Si6 Ta2 Ti1 (C222), uniaxial [100] strain of +0.8% by PET-MAD-S 1.6 (machine-learned potential) -> strain energy 0.769 meV per atom, uniaxial stress (+ tensile, − compressive) 2.260 GPa
ordered Ge1.5Si1.5N4 (Imm2), under biaxial strain of +1% in the (001) plane by PET-OMat-S+D3(BJ) (machine-learned potential) -> strain energy 2.923 meV per atom, avg. in-plane stress (+ = tension) 4.953 GPa
B2 Co1 Ni1 (Amm2), under biaxial strain of -1.5% in the (001) plane by PET-MAD-S 1.6 (machine-learned potential) -> strain energy 4.503 meV per atom, avg. in-plane stress (+ = tension) -6.434 GPa
ordered In0.25Ga0.75Te0.25Se0.75 (P3m1), uniaxial [11-20] strain of +1% by PBE+D3(BJ) -> strain energy 0.473 meV per atom, uniaxial stress (+ tensile, − compressive) 0.613 GPa
Cd1 Mn1 O2 (R-3m), (0001) in-plane biaxial strain of +2.4%, no out-of-plane cell relaxation by SevenNet-l3i5 (machine-learned potential) -> strain energy 11.57 meV per atom, avg. in-plane stress (+ = tension) 6.012 GPa
rhombohedral Al4C3 (R-3m), +1.5% biaxial strain in the (0001) plane by r2SCAN -> strain energy 6.864 meV per atom, avg. in-plane stress (+ = tension) 6.367 GPa
Hf2 Nb1 O8 Zr1 (Amm2), uniaxial [100] strain of -0.75% by PBEsol -> strain energy 0.531 meV per atom, uniaxial stress (+ tensile, − compressive) -1.935 GPa
ordered AlP0.8As0.2 (I-4), under biaxial strain of -3% in the (001) plane by GFN1-xTB (tight binding) -> strain energy 12.89 meV per atom, avg. in-plane stress (+ = tension) -3.348 GPa
rock-salt lead telluride (Fm-3m), uniaxial [001] strain of -2% by PBE -> strain energy 5.028 meV per atom, uniaxial stress (+ tensile, − compressive) -2.365 GPa
AlB2N3 (Imm2), +2.25% shear strain between [010] and [001] by PBE -> strain energy 3.302 meV per atom, shearing stress 6.381 GPa
ordered Si0.5Ge0.5 (P-6m2), uniaxial [11-20] strain of +2% by GFN1-xTB (tight binding) -> strain energy 3.035 meV per atom, uniaxial stress (+ tensile, − compressive) 2.056 GPa
Hf1 N3 Nb1 Zr1 (P3m1), (0001) in-plane biaxial strain of +2.4%, no out-of-plane cell relaxation by PET-OMat-S (machine-learned potential) -> strain energy 22.40 meV per atom, avg. in-plane stress (+ = tension) 12.21 GPa
Pb2STe (R-3m), +1% biaxial strain in the (11-20) plane, other dimensions held by PET-OMAD-S (machine-learned potential) -> strain energy 1.997 meV per atom, avg. in-plane stress (+ = tension) 1.057 GPa
As3 Sb1 Ta5 (Cm), (001) in-plane biaxial strain of +2%, no out-of-plane cell relaxation by CHGNet 0.3.0 (machine-learned potential) -> strain energy 7.145 meV per atom, avg. in-plane stress (+ = tension) 2.759 GPa
ordered Sc0.6Al0.4N (R-3m), under biaxial strain of +1.6% in the (0001) plane by PET-OMat-S+D3(BJ) (machine-learned potential) -> strain energy 8.258 meV per atom, avg. in-plane stress (+ = tension) 8.005 GPa
ordered Ge0.5Si2.5N4 (Pm), uniaxial [001] strain of +2.4% by PBEsol -> strain energy 5.792 meV per atom, uniaxial stress (+ tensile, − compressive) 7.321 GPa